First-principles data

Q: What does r2SCAN give for La₂HfO₅ (space group C2/c)?
A: The EFG Vzz (La) is 20.7 ×10²¹ V/m², the EFG asymmetry parameter η at the La site is 0.39, the magnitude of the La quadrupole coupling constant is 103 MHz, the highest NQR transition frequency for La is 21.7 MHz, the EFG Vzz (Hf) is 27.5 ×10²¹ V/m² and the EFG asymmetry parameter η at the Hf site is 0.54.

Task: estimate the r²SCAN+rVV10 result for Gd₂SiBr₂ (space group P3̄m1).
Answer: mean local plus induced spin moment per Gd atom 7 μ_B

Task: estimate the r²SCAN+rVV10 result for Rb8I4Br3Cl (space group R-3m).
Answer: energy spacing of the two uppermost valence bands 0.00 eV

Q: What does r2SCAN give for ScHf₂Zr₃ (space group P6̄2m)?
A: The ρ × λ (worst axis) is 26.0 ×10⁻¹⁶ Ω m².

Q: What does r²SCAN+rVV10 give for NbPS₆ (space group I4₁/acd)?
A: The effective mass of conduction electrons within the a–b plane is 7.5 m_e and the effective mass of electrons along the crystallographic c axis is 0.63 m_e.

Q: What does r2SCAN give for La₇Co₂Sn₃ (space group Cmmm)?
A: The magnetic moment per atom is 0.00 μB/atom.

Q: What does r²SCAN+rVV10 shifted to the HSE06 gap give for Bi₂Se₂ICl (space group P3m1)?
A: The static refractive index n(0) is 2.97, the high-frequency relative permittivity is 8.80, the real refractive index (589 nm) is 3.43, the optical anisotropy Δn in the long-wavelength limit is 0.220, the birefringence value (Δn) at λ = 589 nm is 0.403 and the direct absorption edge (α = 1 μm⁻¹) is 1.76 eV.

Task: estimate the r2SCAN result for BaMgZnSi₂ (space group I4̄m2).
Answer: EFG Vzz (Si) -4.13 ×10²¹ V/m² and EFG asymmetry parameter η at the Si site 0.41